SCAN+rVV10 run on CaBO3 (P1) finished: mean electron mass = 3.85 m_e